r2SCAN+rVV10 gives TmPaSe$_4$ in C2/m, no. 12 (remark: 4f levels left out) an energy of formation including the spin-orbit interaction of -1.770 eV per atom.
r2SCAN+rVV10 gives Bi$_3$Te in Pmmn, no. 59 an energy of formation including the spin-orbit interaction of -0.021 eV per atom.